willemite-type Zn₂GeO₄ / r2SCAN+rVV10 / electrons' distance to the next band at their edge 2.87 eV / holes' least distance to the next band, among the states near their edge 0.00 eV / hole mass in the lightest direction 2.31 mₑ / hole mass in the heaviest direction 19.83 mₑ / distance from the holes' edge to the other spin's 0.00 eV / holes' distance to the next band at their edge 0.04 eV
Zn2Be2TeSe3 [Pc], Sb on Se's site / r2SCAN, against HSE06's band edges / height of Sb's acceptor level above the valence-band top 1.17 eV / defect's deepest level, from the nearer band edge 1.17 eV
Mg2MoB4 [R-3m], (0001) surface / LDA / surface energy 0.99 J/m2
nickel vanadium molybdenum oxide (NiV₂MoO₉) [#12] / r2SCAN+U+rVV10, for its lowest face / surface energy 0.17 J/m² / ionisation energy of the face 8.92 eV
MnPdTeO₆ [#149] / r2SCAN+U / calculated least direct gap 1.30 eV
RbPb2I4Br [P21/c] / HSE06 / calculated least direct gap 3.42 eV / calculated band gap with spin-orbit coupling 2.53 eV
Ba₂MgH₂S₂ [#139] / HSE06 / energy of formation -1.42 eV/atom
(C₁₆H₁₇ONSe)(C₁₆H₁₇O₂N) [#1], (1 0 0) surface / r2SCAN+D4 / surface energy 0.13 J/m2